Computed values

Q: What does PET-MAD, by classical dynamics give for orthorhombic RbCu₅S₃ in Pmma (element: Cu, temperature: 600, vacancies: 0) (remark: an upper limit)?
A: The universal-MLIP MD log₁₀(σ) for Cu ion conduction in the defect-free lattice at T = 600 K (value or upper bound) is -3.06 S/cm.